First-principles data

compound & symmetry & case & method & remark & result \\
\hline
Ru (ruthenium) & P6$_3$/mmc & Mo_Ru at the (0001) I2 stacking fault & r2SCAN meta-GGA & not checked against measurements & segregation energy (on the site nearest the fault plane, negative if bound) -0.050 eV \\
Al (aluminum) & Fm-3m & H in an interstitial site at the intrinsic (111) stacking fault & r2SCAN (VASP) & not checked against measurements & segregation energy (on the lowest site in the fault, negative if bound) -0.036 eV; segregation energy (on the lowest site near the fault, negative if bound) -0.042 eV \\
SiC (silicon carbide) & F-43m & substitutional Ti on the Si site at the (111) extrinsic stacking fault, q = 0 & PBEsol on r2SCAN geometries & not checked against measurements & segregation energy (on the site nearest the fault plane, negative if bound) -0.057 eV \\
F in place of one Si atom 3.1 Å below the Ni-terminated δ-Ni2Si(100) surface & - & axes b < a < c & RPBE on rescaled rev-vdW-DF2 geometries & the same calculation in rev-vdW-DF2 missed its lab check on pure metals & segregation energy (from the like site 3.5 Å deep, negative if this site is favored) 0.14 eV \\